First-principles data

hexagonal V2Ti3Ge3 (space group P6_3/mcm), under uniaxial strain of -1.6% in the [0001] direction by MACE-MPA-0 (machine-learned potential) -> mean atomic volume 15.0 Å^3/atom
GaAl2N3 (space group P-3m1), +2.4% biaxial strain in the (10-10) plane by PBEsol -> mean atomic volume 9.0 Å^3/atom